Calculated properties

Calculations on vanadium on the Ga site in AlGa₃P₄ in P4̄3m (ordered alloy) with DFT-HSE06 (remark: less sure for a partly filled d or f shell; this method missed its lab check) yield a (0/-) defect level above the top of the valence band of 1.68 eV and a (0/-) defect level below the bottom of the conduction band of 0.60 eV.

Calculations on the Zr–Zr complex (Zr(Sc)–Zr(Sc)) in bixbyite Sc₂O₃ (lowest-energy structure taken separately for each charge) with DFT-HSE06 (remark: the pair may not be bound; not checked against measurements) yield a (2+/0) defect level above the top of the valence band of 4.75 eV, a pressure coefficient of the (+2/0) charge transition level with respect to the valence band edge of 5 meV/GPa and a d[E_C − ε(+2/0)]/dP of 3 meV/GPa.

Calculations on Pb on the Al site in yttrium aluminum garnet (Al₅Y₃O₁₂) (lattice site of multiplicity 16 and Wyckoff letter a, bonded to 6 O, bond lengths averaging 1.92 Å) with G0W0@r²SCAN + r²SCAN relaxation energies (remark: spin-orbit coupling matters here, and is left out; the host's gap may be too narrow; not converged with the cell's size; not checked against measurements) yield a (+/-) defect level above the top of the valence band of 4.13 eV.

Calculations on the H–S complex (Hᵢ–S(P)) in zinc-blende GaP (lowest-energy structure taken separately for each charge) with DFT-HSE06 (remark: the pair may not be bound; not checked against measurements) yield a (2+/0) defect level above the top of the valence band of 0.63 eV, a pressure coefficient of the (+2/0) charge transition level with respect to the valence band edge of -27 meV/GPa and a d[E_C − ε(+2/0)]/dP of 8 meV/GPa.

Calculations on Mg on Hf's site next to interstitial H in monoclinic HfO2 in P21/c (net spin 1 μB at charge 0 and 0 μB at charge -1) with HISS (remark: one charge is never the lowest (negative U); this method missed its lab check) yield a (0/-) defect level above the top of the valence band of 1.22 eV and a (0/-) defect level below the bottom of the conduction band of 5.36 eV.

With DD-r²SCAN, we obtain for the P–N complex (P(Si)–N(O)) in zircon-type ZrSiO₄ (lowest-energy structure taken separately for each charge) (remark: not checked against measurements) a (0/2-) defect level above the top of the valence band of 6.95 eV, a pressure coefficient of the (0/-2) charge transition level with respect to the valence band edge of 27 meV/GPa and a d[E_C − ε(0/-2)]/dP of 0 meV/GPa.

With DD-RSH-CAM, we obtain for Ag in an interstitial position in FeSi-type RuSi in P2₁3 (remark: an unsure finite-size correction; a lower state may be missing; the guest may have taken a host atom's site; spin-orbit coupling matters here, and is left out; less sure for a partly filled d or f shell; a charge may not be stable; this method missed its lab check) a (+/0) defect level above the top of the valence band of 0.27 eV and a (+/0) defect level below the bottom of the conduction band of 0.20 eV.

Calculations on Mn in an interstitial position in As₂Se₃ in C2/m with r²SCAN+rVV10 with HSE06 band edges (remark: a lower state may be missing; less sure for a partly filled d or f shell; this method missed its lab check) yield a (2+/-) defect level above the top of the valence band of 0.81 eV and a (2+/-) defect level below the bottom of the conduction band of 0.25 eV.

Calculations on La on the Zn site in Zn₄SeS₃ in P4̄3m (ordered alloy) with r²SCAN with HSE06 band edges + a hydrogenic model with r²SCAN's band mass (remark: less sure for a partly filled d or f shell; the host's gap may be too narrow; this method missed its lab check) yield a (+/0) defect level above the top of the valence band of 3.00 eV and a (+/0) defect level below the bottom of the conduction band of 0.03 eV.

With DFT-HSE06, we obtain for interstitial Pt in luzonite Ga3AlAs4 in P-43m (an ordered alloy) (remark: a lower state may be missing; spin-orbit coupling matters here, and is left out; less sure for a partly filled d or f shell; this method missed its lab check) a (+/0) defect level above the top of the valence band of 0.23 eV and a (+/0) defect level below the bottom of the conduction band of 1.44 eV.

With G0W0@r²SCAN + r²SCAN+rVV10 relaxation energies, we obtain for vanadium (V, which isn't a vacancy) on Sb's site in orthorhombic Sb2Se3 in Pnma (on the 4c site with 5 Se neighbours at a mean 2.84 Å) (remark: less sure for a partly filled d or f shell; a charge may not be stable; not converged with the cell's size; not checked against measurements) a (2+/+) defect level above the top of the valence band of 0.47 eV.

Calculations on Re on the Al site in wurtzite AlN (total magnetic moment 0 μB for q = +4 and 1 μB for q = +3) with DD-r²SCAN (remark: an unsure charge correction) yield a (4+/3+) defect level above the top of the valence band of 0.45 eV and a (4+/3+) defect level below the bottom of the conduction band of 6.20 eV.